freestanding (011)-oriented HfO2 thin film 6 cation layers thick, cut from the ferroelectric orthorhombic Pca2_1 phase, polarized along c, with F⁻ adsorbates on the positive surface and fluorine substituted for oxygen on the negative, each at a coverage of 1 per 37 Å²
functional: r²SCAN+rVV10
remark: not checked against measurements
average nearest-neighbour bond length in cation plane 1 starting from the polarisation's positive face: 2.067 Å
average nearest-neighbour bond length in cation plane 2 starting from the polarisation's positive face: 2.125 Å
average nearest-neighbour bond length in cation plane 3 starting from the polarisation's positive face: 2.133 Å
average nearest-neighbour bond length in cation plane 4 starting from the polarisation's positive face: 2.130 Å
average nearest-neighbour bond length in cation plane 5 starting from the polarisation's positive face: 2.134 Å
average nearest-neighbour bond length in cation plane 6 starting from the polarisation's positive face: 2.072 Å

freestanding (001)-oriented ZrO2 thin film 6 cation layers thick, cut from the ferroelectric orthorhombic Pca2_1 phase, 1×2 slab, polar c axis, OH⁻ and H⁺ adsorbed on the positive and negative faces respectively, 1 of each per 53 Å² cell
functional: r²SCAN+rVV10
remark: not checked against measurements
average nearest-neighbour bond length in cation plane 1 starting from the polarisation's positive face: 2.088 Å
average nearest-neighbour bond length in cation plane 2 starting from the polarisation's positive face: 2.143 Å
average nearest-neighbour bond length in cation plane 3 starting from the polarisation's positive face: 2.137 Å
average nearest-neighbour bond length in cation plane 4 starting from the polarisation's positive face: 2.155 Å
average nearest-neighbour bond length in cation plane 5 starting from the polarisation's positive face: 2.155 Å
average nearest-neighbour bond length in cation plane 6 starting from the polarisation's positive face: 2.073 Å

freestanding (111)-oriented Hf0.5Zr0.5O2 thin film 2 cation layers thick, cut from the ferroelectric orthorhombic Pca2_1 phase, [001] polar axis, Hf and Zr on alternating atomic planes, H2O adsorbed on both surfaces at 4 per 45 Å² each
functional: r²SCAN+rVV10
remark: not checked against measurements
average nearest-neighbour bond length in cation plane 1 starting from the polarisation's positive face: 2.123 Å
average nearest-neighbour bond length in cation plane 2 starting from the polarisation's positive face: 2.132 Å